DFT results

According to BEEF-vdW, Ti7In4 [R-3m, No. 166] (uniaxially strained by +1% along [0001]) (remark: doubtful) has a maximum local spin moment of 0.609 μ_B.

According to LDA, Pb2AlNbO6 [Fm-3m] has a modulus of rigidity (Hill average) of 102.0 GPa, a Hill Young's modulus EH of 261.6 GPa, a C11 of 317.5 GPa, a C12 of 141.0 GPa and a C44 of 112.4 GPa.

At the rVV10 level, C2H8FN4O4P [Cc, No. 9] (uniaxially strained by -0.5% along [001]) shows an E_strain of 0.003 meV/atom and a uniaxial stress (tension positive) of -0.108 GPa.

At the PBEsol level, TaP [I4_1md, No. 109] (uniaxially strained by +1.6% along [110]) shows an E_strain of 5.154 meV/atom and a uniaxial stress (tension positive) of 6.457 GPa.